Computed values

formula, system, theory, remark, energy relative to Ab Bc stacking [meV per unit cell], interlayer gap Δz between the interfacial atomic planes [Å]
a parallel bilayer of BN midway between Ab Bc and Ab Ca stacking, "at +1% biaxial strain, sites lettered from the bottom, anions in capitals", rev-vdW-DF2, not checked against measurements; sensitive to the choice of valence shells, 4.36, 3.325